DFT results

Q: What does r²SCAN give for an O atom (bonded to 2 In and 1 Ga at 1.84 to 2.19 Å) in reduced-density amorphous InGaZnO4 (ρ = 4.75 g cm⁻³) (defect-free, quenched sample 4) (remark: such values missed their lab check; a learned potential made the glass)?
A: The ¹⁷O quadrupolar coupling constant C_Q is 5.14 MHz and the EFG asymmetry parameter η is 0.31.